Simulation summary

According to r2SCAN, ordered Zr<sub>0.5</sub>Ti<sub>1.5</sub>C in P-3m1, #164 has an imaginary part of the dielectric constant due to interband transitions at 3 eV of 12 and an imaginary part of the dielectric constant due to interband transitions at 5 eV of 11. At the r2SCAN level, orthorhombic erbium pentaphosphate (remark: 4f levels left out) shows a calculated lowest direct bandgap of 6.46 eV. At the r2SCAN level, Zr<sub>2</sub>NiAsP in P6<sub>3</sub>/mmc, #194 shows a first-neighbor distance r(Ni–P) of 2.19 Å and a first-neighbor distance r(Zr–As) of 2.69 Å. At the r2SCAN+rVV10 shifted to the HSE06 gap level, K<sub>2</sub>NaUSe<sub>4</sub> in P2/m, #10 shows a refractive index at 589 nm in a direction 50° from the a axis of 2.27, a n at 589 nm along the indicatrix axis 32° from the crystallographic c axis of 2.61 and a n (E ∥ b, λ = 589 nm) of 2.71. At the r2SCAN level, Sr<sub>2</sub>PdO<sub>3</sub> in Immm, #71 shows a b-axis hole effective mass of 0.65 m0 and an effective mass of holes in the a direction of 6.2 m0. At the r2SCAN level, Eu<sub>2</sub>IrGa<sub>3</sub> in P6<sub>3</sub>/mmc, #194 shows a n(Eu 5d) per atom summed over filled states of 1.8, a centre of gravity of the occupied Eu 5d states with respect to the Fermi energy of -2.88 eV, a n(Eu 4f) per atom summed over filled states of 6.8, a centre of gravity of the occupied Eu 4f states with respect to the Fermi energy of -0.43 eV, a n(Ir 5d) per atom summed over filled states of 8.0 and a centre of gravity of the occupied Ir 5d states with respect to the Fermi energy of -2.58 eV. At the r2SCAN+rVV10 level, K2Pd3PtSe6 in R-3m shows a hole effective mass m<sub>h</sub>* in the (001) plane of 1.9 m0 and a m<sub>h</sub>* along c of 1.8 m0. At the r2SCAN+rVV10 level, MgCl2·10H2O in C2/m shows an average net Bader charge per Mg atom of 1.78 e, an average net Bader charge per O atom of -1.27 e, an average net Bader charge per H atom of 0.62 e and an average net Bader charge per Cl atom of -0.75 e.